1. diamond cubic silicon, complex formed by Na in an interstitial position and a substitutional Au dopant, minimum-energy configuration at every charge state: hybrid DFT (HSE06) (remark: a charge isn't stable at this strain) change in formation energy at +2% biaxial strain in the (001) plane in the most favourable orientation (charge -1, Fermi level at the valence band top) -539 meV